crystal & space group & case & theory & remark & result \\
\hline
beta-Si$_{3}$N$_{4}$ & - & Er$_{Si}$ center, charge -1, no free-carrier scattering, 1e20 defects/cm³ & HSE06 (partly with r²SCAN force constants) + T-matrix and Boltzmann transport & the same calculation in r2SCAN missed its lab check on dopants that give free carriers; the defect's scattering is probably a little low; this method makes the pure crystal's conductivity far too high & ⟨τ$_{ph}$-def⁻¹⟩ at 2 THz (IFC perturbation only) 3.1 ns⁻¹; ⟨τ$_{ph}$-def⁻¹⟩ at 3 THz (IFC perturbation only) 42 ns⁻¹; ⟨τ$_{ph}$-def⁻¹⟩ at 4 THz (IFC perturbation only) 150 ns⁻¹; ⟨τ$_{ph}$-def⁻¹⟩ at 6 THz (IFC perturbation only) 250 ns⁻¹; ⟨τ$_{ph}$-def⁻¹⟩ at 8 THz (IFC perturbation only) 190 ns⁻¹; ⟨τ$_{ph}$-def⁻¹⟩ at 12 THz (IFC perturbation only) 130 ns⁻¹ \\
ZB GaN with O at 12.5% of the anion sites and charge-balancing vacancies at 4.17% of the cation sites & - & stress-free, Ga46N42O6 cell & DFT (r2SCAN) & not checked against measurements & unit-cell dimension a 4.495 Å \\
monoclinic ZrO2 & P21/c & Al on Zr's site next to interstitial F, charge -2, on the O site with 3 Zr at 2.05 to 2.16 Å, atom: Al with 5 O at 1.83 to 2.14 Å, part of the defect & HSE06 ΔSCF on r²SCAN geometries & such values missed their lab check, which had only other elements & Al 2p core-level binding energy shift relative to substitutional Al on the Zr site in charge state -1 -0.17 eV \\
α-Al$_{2}$O$_{3}$ & R-3c & Cu$_{i}$ center, charge +2, spin 1/2, about Ci symmetry, nucleus: Al with 6 O at 1.81 to 2.07 Å, 2.83 Å from the atom with the most spin, mean of 2 alike & r²SCAN on HSE06 geometries & the isotropic part lacks core polarization & ²⁷Al Fermi contact coupling A$_{iso}$ -2.62 MHz; ²⁷Al dipolar hyperfine coupling b (A$_{∥}$ = a$_{iso}$ + 2b) 0.64 MHz \\
amorphous HfO2 with 6.7 OH per nm² & - & bis(ethylcyclopentadienyl)ruthenium adsorbed on a full inhibitor layer of butylphosphonic acid (bound by BuPO3H2 + OH* → PC4H10O3* + H2O; 3.3 per nm²), less one molecule per cell,, 1.19 nm² cell & transition-state theory on r²SCAN+rVV10 & not checked against measurements; one patch of a glass that a learned potential made; with estimated vibrations & Arrhenius parameter E$_{a}$ of molecular desorption at 250 °C 1.29 eV; log10 of the pre-exponential factor for molecular desorption in s⁻¹ at 250 °C 18.2; decadic logarithm of the molecular desorption rate constant in s⁻¹ at 150 °C 2.8; decadic logarithm of the molecular desorption rate constant in s⁻¹ at 250 °C 5.8; decadic logarithm of the molecular desorption rate constant in s⁻¹ at 350 °C 7.8 \\
free pair of neutral argon and hafnium atoms & - & lowest electronic state found, relative to the separate atoms & scalar-relativistic r²SCAN & not checked against measurements & interaction energy at a separation of 0.7 Å 563.9 eV; interaction energy at a separation of 0.8 Å 346.3 eV; interaction energy at a separation of 0.9 Å 216.7 eV \\
Al2O3/SiO2 on Si(001) & - & Al atom (bonded to 5 O at 1.77 to 2.05 Å; 3.2 Å into the amorphous Al2O3 from the SiO2/Al2O3 interface nearest the channel's lower face) in a stack & hybrid DFT (HSE06) & one small model of the interface & net charge on Al from ground-state IAO population analysis 1.35 e \\
wurtzite ZnO & - & Mo$_{i}$ center & r²SCAN with HSE06 band edges & a lower state may be missing; less sure for a partly filled d or f shell; an unsure finite-size correction; the host's gap may be too narrow & E(3+/2+) - E$_{VBM}$ 2.37 eV; E$_{CBM}$ - E(3+/2+) 0.17 eV \\